HSE06 ΔSCF gives an O atom (bonded to 1 H at 0.96 Å, 1 Ga at 1.85 Å and 1 Zn at 2.16 Å; bonded to the added H; 0.8 Å into the amorphous InGa3Zn2O8 from the interface) at interstitial H (charge +1; 0.7 Å into the amorphous InGa3Zn2O8 from the interface) in a stack of amorphous Al<sub>2</sub>O<sub>3</sub> film on amorphous InGa<sub>3</sub>Zn<sub>2</sub>O<sub>8</sub> (remark: atoms' shifts narrowly missed their lab check; one small model of the interface; includes a wider rearrangement of the stack) an O 1s core-level shift relative to the same atom in the defect-free structure of 1.57 eV. r²SCAN ΔSCF predicts that an O atom (of a hydroxyl; neighbours Zn at 1.95 Å (which has 4 O), Zn at 1.99 Å (4 O), Zn at 2.04 Å (4 O); H at 1.030 Å; 1.03 Å from the defect) at interstitial H (charge +1; as a hydroxyl; nearest metals Zn at 2.4 Å, Zn at 2.6 Å, Zn at 2.6 Å, Zn at 2.6 Å and Zn at 2.7 Å) in amorphous In-Zn mixed oxide with a molar In-to-Zn ratio of 1:2 (remark: a learned potential made the glass; the structure isn't a minimum in HSE06; without the cell's charged background, about 0.2 eV higher per unit of positive charge) has an O 1s binding energy relative to the average for oxygen in the defect-free film of 1.37 eV. HSE06 ΔSCF on r²SCAN+rVV10 geometries gives an O atom (in C2H7OSi; bonded to H and Si; accepting an H bond from O) of the adsorbed product of the step O-SiMe2(NMe2)* + H2O → O-SiMe2(OH)* + HNMe2 (earlier: SiMe2(NMe2)2 binds at O-H and loses NMe2 as HNMe2) on OH-terminated amorphous SiO<sub>2</sub> (4.1 OH nm⁻²) (coverage 0.69 per nm²) (remark: not checked against measurements; one small patch, and a learned potential made the glass; the surface is metastable, as it has a lower form; the product may have lower forms) a shift in O 1s core ionisation energy relative to oxygen attached to 2 H in H<sub>2</sub>O gas of -1.32 eV. HSE06 ΔSCF on r²SCAN geometries gives an O atom (of a hydroxyl; neighbours Zn at 2.02 Å (which has 4 O), Zn at 2.06 Å (4 O), Zn at 2.10 Å (4 O); H at 0.972 Å; 0.97 Å from the defect) at interstitial H (charge -1; as a hydroxyl; nearest metals Zn at 2.4 Å, Zn at 2.5 Å, Zn at 2.6 Å, In at 3.3 Å and Ga at 3.4 Å) in amorphous InGaZnO<sub>4</sub> with a low mass density of 5.53 g cm⁻³ (remark: a learned potential made the glass; it may ionize in a larger cell; metals trap two of the electrons, and in HSE06 such forms are almost never as stable as charge +1; includes a lasting rearrangement of the glass; without the cell's charged background, about 0.2 eV higher per unit of positive charge) an O 1s binding energy relative to the average for oxygen in the defect-free film of 2.47 eV. LAK ΔSCF on r²SCAN geometries gives an O atom (neighbours Ga at 1.87 Å (which has 4 O), Ga at 1.91 Å (4 O), Ga at 1.94 Å (4 O); 2.06 Å from the defect) at an O vacancy (charge +2; the missing O was bonded to 3 Ga; nearest metals Ga at 1.9 Å, Ga at 2.0 Å, Ga at 2.1 Å, Ga at 2.7 Å and Ga at 2.9 Å) in a-Ga<sub>2</sub>O<sub>3</sub> (remark: not checked against measurements; a learned potential made the glass; without the cell's charged background, about 0.2 eV higher per unit of positive charge) an O 1s binding energy relative to the average for oxygen in the defect-free film of 0.85 eV. HSE06 ΔSCF gives an O atom (bonded to 1 H at 0.99 Å and 2 Hf at 2.06 to 2.12 Å; bonded to the added H; 1.7 Å into the amorphous HfO2 from the interface) at an O vacancy with added 2 H (charge +4; 0.3 Å into the amorphous In2O3 from the interface) in a stack of amorphous HfO<sub>2</sub> film on amorphous In<sub>2</sub>O<sub>3</sub> (remark: atoms' shifts narrowly missed their lab check; one small model of the interface; includes a wider rearrangement of the stack; atoms move off their sites; the passivant doesn't stay bonded at the defect; includes this model's interface dipole) a ΔBE(O 1s) vs. the interior mean of defect-free amorphous In<sub>2</sub>O<sub>3</sub> of 1.92 eV. HSE06 ΔSCF gives the mean line of the regular O atoms inside the amorphous SiO2 in a stack of amorphous Al<sub>2</sub>O<sub>3</sub> film on amorphous SiO<sub>2</sub> (remark: one small model of the interface; includes this model's interface dipole) an O 1s BE shift (reference: mean peak position inside the amorphous Al<sub>2</sub>O<sub>3</sub> film) of 0.68 eV. r²SCAN ΔSCF on r²SCAN+rVV10 geometries predicts that an O atom (in CH2O; bonded to C, and to 2 Mo of the surface) of the adsorbed product of the step OMe* → H2C=O* + H* (earlier: OMe is adsorbed alone) on bare Mo(110) (coverage 0.89 per nm²) (remark: not checked against measurements; the product may have lower forms) has a core-level O 1s binding-energy shift (relative to O bonded to H and C in gaseous MeOH, after adding the adsorbate-free surface's work function) of -3.26 eV, an initial-state part of the O 1s shift (relative to O bonded to H and C in gaseous MeOH, after adding the adsorbate-free surface's work function) of 1.58 eV and a final-state (screening) part of the O 1s shift (relative to O bonded to H and C in gaseous MeOH, after adding the adsorbate-free surface's work function) of -4.84 eV. r²SCAN ΔSCF predicts that an O atom (neighbours Zn at 1.99 Å (which has 4 O), Zn at 2.01 Å (3 O), Zn at 2.05 Å (4 O), In at 2.12 Å (5 O); 2.96 Å from the defect) at an O vacancy holding one H (charge -1; as H on metal; the missing O was bonded to 4 Zn; nearest metals Zn at 1.8 Å, Zn at 1.9 Å, Zn at 2.1 Å, Zn at 2.7 Å and Zn at 3.1 Å) in amorphous In-Zn mixed oxide with a molar In-to-Zn ratio of 1:5 (remark: not checked against measurements; a learned potential made the glass; it may ionize in a larger cell; metals trap two of the electrons, and in HSE06 such forms are almost never as stable as charge +1; without the cell's charged background, about 0.2 eV higher per unit of positive charge) has an O 1s binding energy relative to the average for oxygen in the defect-free film of -0.11 eV. PBEsol ΔSCF on r²SCAN geometries gives an O atom (bonded to 2 Ti at 1.87 to 1.98 Å and 1 Hf at 2.03 Å; 1.6 Å into the monoclinic HfO2(010) from the electrode's outer plane) in a stack of TiN(001)/monoclinic HfO<sub>2</sub>(010)/TiN(001) capacitor with excess oxygen (7.5 atoms/nm²) (remark: atoms' shifts narrowly missed their lab check; one small model of the interface; the shift's zero is unsure by a few tenths of an eV) an O 1s core-electron binding energy shift (ΔCEBE), zeroed at the mean 3 to 5.5 Å from the metal in the monoclinic HfO<sub>2</sub>(010) layer of -0.75 eV, an O 1s initial-state shift with respect to the average binding energy in monoclinic HfO<sub>2</sub>(010) at 3–5.5 Å from the metal of -0.08 eV and an O 1s binding-energy shift due to final-state screening, relative to the mean line in the monoclinic HfO<sub>2</sub>(010) at distances of 3 to 5.5 Å from the metal of -0.67 eV. HSE06 ΔSCF predicts that an O atom (bonded to 2 Hf at 2.02 to 2.11 Å and 1 Zr at 2.12 Å; 0.6 Å into the amorphous Hf0.5Zr0.5O2 from the SiO2/Hf0.5Zr0.5O2 interface nearest the channel's upper face) in a stack of Hf<sub>0.5</sub>Zr<sub>0.5</sub>O<sub>2</sub> on SiO<sub>2</sub>/Si(001) (remark: atoms' shifts narrowly missed their lab check; one small model of the interface; includes this model's interface dipole) has an O 1s BE shift (vs. mean line inside the a-SiO<sub>2</sub> on top of the channel) of -0.88 eV. PBEsol ΔSCF on r²SCAN geometries gives interstitial O next to interstitial O in diamond cubic Si in Fd-3m (charge 0, atom: O with 2 Si at 1.62 to 1.64 Å, part of the defect) (remark: such values missed their lab check; one k-point can split like atoms by about 0.3 eV) a ΔE<sub>B</sub>(O 1s) relative to O_i (q = 0) of 0.20 eV. PBEsol ΔSCF on r²SCAN+rVV10 geometries gives an O atom (bonded to H and C, and to Mg of the surface; donating an H bond to O) of intact adsorbed MeOH on bare MgO(100) (coverage 0.71 per nm²) (remark: not checked against measurements) an O 1s core-electron binding energy shift (ΔCEBE) relative to O bonded to H and C in an isolated methanol molecule of -1.68 eV. HSE06 ΔSCF on r²SCAN geometries predicts that the hydrogen interstitial next to a vacancy on the oxygen sublattice (H<sub>i</sub>–V<sub>O</sub>) in ordered Hf<sub>0.5</sub>Zr<sub>0.5</sub>O<sub>2</sub> in Pc (polar orthorhombic phase, Hf and Zr in alternate (001) planes, charge -3, on the O site with 2 Zr at 2.04 to 2.16 Å and 1 Hf at 2.13 Å, atom: O with 2 Hf at 2.05 to 2.14 Å and 2 Zr at 2.05 to 2.85 Å, 4.0 Å from the defect) (remark: such values missed their lab check) has a ΔE<sub>B</sub>(O 1s) relative to the same site in the perfect lattice of -0.83 eV and a ΔE<sub>B</sub>(O 1s) relative to the perfect-crystal O site average of -0.60 eV. HSE06 ΔSCF on r²SCAN geometries predicts that an O atom (of a hydroxyl; neighbours Zn at 2.08 Å (which has 5 O), In at 2.24 Å (5 O), Zn at 2.26 Å (5 O); H at 0.980 Å; 0.98 Å from the defect) at interstitial H (charge -1; as a hydroxyl; nearest metals Zn at 2.5 Å, Zn at 2.6 Å, In at 2.6 Å, In at 2.6 Å and In at 2.8 Å) in amorphous In-Zn oxide (In:Zn = 2:1) (remark: a learned potential made the glass; it may ionize in a larger cell; metals trap two of the electrons, and in HSE06 such forms are almost never as stable as charge +1; includes a lasting rearrangement of the glass; without the cell's charged background, about 0.2 eV higher per unit of positive charge) has an O 1s binding energy relative to the average for oxygen in the defect-free film of 1.07 eV. LAK ΔSCF on r²SCAN geometries gives an O atom (neighbours Zn at 1.88 Å (which has 3 O), Zn at 1.94 Å (4 O), In at 2.03 Å (6 O); 3.02 Å from the defect) at an O vacancy (charge 0; the missing O was bonded to 1 In and 3 Zn; nearest metals Zn at 1.5 Å, Zn at 1.6 Å, In at 2.0 Å, Zn at 3.1 Å and Ga at 3.6 Å) in amorphous In-Ga-Zn oxide (In:Ga:Zn = 2:1:2) (remark: not checked against measurements; a learned potential made the glass) an O 1s binding energy relative to the average for oxygen in the defect-free film of -0.52 eV. PBEsol ΔSCF on r²SCAN geometries predicts that arsenic substituting for aluminum (AsAl) in sapphire (alumina) (charge 0, atom: O with 3 Al at 1.85 to 1.98 Å and 1 As at 2.14 Å, 2.1 Å from the defect) (remark: such values missed their lab check) has an O 1s binding energy shift with respect to the pristine bulk of -0.32 eV. r²SCAN ΔSCF on HSE06 geometries predicts that an O atom (bonded to 1 Si at 1.62 Å and 2 Hf at 2.20 to 2.22 Å; 2.5 Å from the defect's centre; 0.2 Å into the amorphous HfO2 from the interface) at an O vacancy with added F (charge -1; 1.6 Å into the amorphous HfO2 from the interface) in a stack of amorphous HfO<sub>2</sub> film on amorphous SiO<sub>2</sub> (remark: atoms' shifts narrowly missed their lab check; one small model of the interface; includes a wider rearrangement of the stack; atoms move off their sites) has a ΔBE(O 1s) vs. the interior mean of defect-free amorphous HfO<sub>2</sub> of 0.32 eV. PBEsol ΔSCF on r²SCAN+rVV10 geometries gives an O atom (bonded to H and C, and to Al of the surface) of intact adsorbed EtOH on bare AlN(10-10) (coverage 1.08 per nm²) (remark: not checked against measurements; at best metastable, as a reacted form is lower) a core-level O 1s binding-energy shift (relative to O bonded to H and C in gaseous EtOH) of 0.78 eV. PBEsol ΔSCF on r²SCAN+rVV10 geometries gives an O atom (in C7H5O2Ru; bonded to C, and to Ru of the surface; one of 2 alike) of reacted RuCpEt(CO)2 (split into C7H5O2Ru (on Ru) and C2H5 (on Ru)) on Ru(0001), with a quarter layer of O in hcp hollows (2×2) (coverage 0.99 per nm²) (remark: not checked against measurements; other products may be lower) a core-level O 1s binding-energy shift (relative to O bonded to C in gaseous RuCpEt(CO)2, after adding the adsorbate-free surface's work function) of -2.21 eV. r²SCAN ΔSCF gives an O atom (neighbours Zn at 1.94 Å (which has 4 O), Ga at 1.98 Å (4 O), In at 2.24 Å (5 O), In at 2.32 Å (6 O); 2.32 Å from the defect) at an O vacancy (charge +2; the missing O was bonded to 2 Ga and 1 Zn; nearest metals Ga at 2.1 Å, Zn at 2.4 Å, Zn at 3.1 Å, Ga at 3.2 Å and Zn at 3.5 Å) in a-In–Ga–Zn–O with cation ratio In:Ga:Zn = 1:1:2 (remark: not checked against measurements; a learned potential made the glass; without the cell's charged background, about 0.2 eV higher per unit of positive charge) an O 1s binding energy relative to the average for oxygen in the defect-free film of 0.82 eV. r²SCAN ΔSCF gives an O atom (neighbours Ga at 1.83 Å (which has 4 O), Zn at 1.90 Å (3 O), Zn at 2.01 Å (4 O); 2.82 Å from the defect) at an O vacancy (charge 0; the missing O was bonded to 1 Ga and 3 Zn; nearest metals Zn at 1.5 Å, Ga at 1.7 Å, Zn at 2.0 Å, Zn at 3.1 Å and Zn at 3.2 Å) in amorphous Ga-Zn mixed oxide with a molar Ga-to-Zn ratio of 1:2 (remark: not checked against measurements; a learned potential made the glass) an O 1s binding energy relative to the average for oxygen in the defect-free film of -0.92 eV. HSE06 ΔSCF on r²SCAN geometries predicts that an O atom (of a hydroxyl; neighbours Zn at 1.91 Å (which has 4 O), Zn at 1.95 Å (4 O), Zn at 2.07 Å (4 O); H at 1.017 Å; 1.02 Å from the defect) at interstitial H (charge +1; as a hydroxyl; nearest metals Zn at 2.2 Å, Zn at 2.4 Å, Zn at 2.5 Å, Ga at 2.7 Å and Zn at 2.9 Å) in amorphous Ga-Zn mixed oxide with a molar Ga-to-Zn ratio of 2:1 (remark: a learned potential made the glass; without the cell's charged background, about 0.2 eV higher per unit of positive charge) has an O 1s binding energy relative to the average for oxygen in the defect-free film of 1.23 eV. LAK ΔSCF on r²SCAN geometries predicts that an O atom (neighbours Ga at 1.91 Å (which has 4 O), Zn at 1.97 Å (5 O), Zn at 2.05 Å (4 O), Zn at 2.10 Å (4 O)) in amorphous In-Ga-Zn oxide (In:Ga:Zn = 1:2:1) (defect-free, quenched sample 2) (remark: not checked against measurements; a learned potential made the glass) has an O 1s binding energy relative to the average for oxygen in the defect-free film of 0.29 eV.